Calculated properties

| formula | space group | functional | remark | result |
|---|---|---|---|---|
| C$_{6}$H$_{8}$FeKN$_{3}$O$_{10}$ | P2/c | r2SCAN+U+rVV10 | - | mean spins with what they induce (Fe) 4 μB |
| NiCoP$_{2}$O$_{7}$ | C2 | r2SCAN+U | - | mean spins with what they induce (Ni) 2 μB; mean spins with what they induce (Co) 3 μB |
| Mn$_{2}$AuBr$_{8}$ (manganese gold bromide) | C2/m | r2SCAN meta-GGA | - | mean spins with what they induce (Mn) 4.49 μB |
| Mg$_{3}$VO$_{4}$ (magnesium vanadium oxide) | Pm$\bar{3}$m | r2SCAN meta-GGA | - | mean spins with what they induce (V) 2.91 μB |
| ScMn$_{4}$P$_{2}$ (scandium manganese phosphide) | P4$_{2}$/mnm | r2SCAN meta-GGA | - | mean spins with what they induce (Mn) 2.65 μB |
| RbFeCl3·2H2O | Pcca, No. 54 | r2SCAN+U | - | mean spins with what they induce (Fe) 4 μB |
| Ti$_{2}$NiPt intermetallic | P4/mmm | r2SCAN meta-GGA | - | mean spins with what they induce (Ti) 0.66 μB |
| Mn2SnF8 | C2/m | r2SCAN+U | - | mean spins with what they induce (Mn) 5 μB |
| Y$_{3}$MnTe (yttrium manganese telluride) | P2$_{1}$/m | r2SCAN meta-GGA | With all its spins parallel, the crystal lies 150 meV per spin above this order in r2SCAN+rVV10, which is far less than in the model. So its spins don't follow the model, and none of these values can be relied on | mean spins with what they induce (Mn) 2.38 μB |
| FrMn$_{2}$F$_{6}$ (francium manganese fluoride) | Fd$\bar{3}$m | r2SCAN meta-GGA | - | mean spins with what they induce (Mn) 4.49 μB |
| NaIrF$_{5}$ (sodium iridium fluoride) | C2/c | r2SCAN meta-GGA | Some of its fitted couplings may be false, so none of these values can be relied on | mean spins with what they induce (Ir) 1 μB |
| CrSbO$_{4}$ | P2$_{1}$/c | r2SCAN+U | - | mean spins with what they induce (Cr) 3 μB |
| NaEuIrH6 | F-43m | r2SCAN+U | - | mean spins with what they induce (Eu) 7 μB |
| α′-NaV$_{2}$O$_{5}$ | - | r2SCAN+U | - | mean spins with what they induce (V) 0.50 μB |
| BiSnIrO$_{6}$ (bismuth tin iridium oxide) | P$\bar{3}$1c | r2SCAN meta-GGA | - | mean spins with what they induce (Ir) 1.97 μB |
| Rb$_{2}$OsBr$_{6}$ (rubidium osmium bromide) | I4/mmm | r2SCAN+rVV10 | - | mean spins with what they induce (Os) 2 μB |